Simulation summary

| Formula | Symmetry | Functional | Colour CIELAB (L*) | Colour CIELAB (a*) | Colour CIELAB (b*) | Colour CIELAB (C*) |
|---|---|---|---|---|---|---|
| tetragonal BaAgAl$_2$Sn | I4mm, tetragonal | DFT-r2SCAN | 80 | 2 | -1 | 3 |